Compound, System, Theory, Remark, Result
amorphous SiO2 with 4.1 OH per nm², "etch step (*O)3SiF + HCl(g) → (*O)2SiClF + *OH (HCl breaking the Si-O back bond), at a site where one Si atom starts bonded to F at 1.58, O at 1.60, O at 1.61, O at 1.63 Å, 1.45 nm² cell", HSE06-D3(BJ)//r2SCAN+rVV10, "not checked against measurements; one patch of a glass that a learned potential made; one site of one small amorphous model; the reference surface relaxed to a lower form; the surface is metastable, as it has a lower form", "adsorption energy of the reactant in the initial state, negative when bound -0.33 eV; reaction energy from the separated reactants to the product -0.73 eV"
silicon (100) surface in the 2×1 reconstruction with one hydrogen atom at each end of every dimer, "etch step (*Si)2(*SiH)SiH + HCl(g) → (*Si)(*SiH)SiHCl + *SiH (HCl breaking the Si-Si back bond; doped with As; As in place of a subsurface Si, two bonds from the site), 1.18 nm² cell", r2SCAN+rVV10, "not checked against measurements; a state is metallic, and so sensitive to the k-mesh", energy of adsorption before reaction (negative = favourable) -0.17 eV; E(product) − E(separated reactants) at the best site found -0.18 eV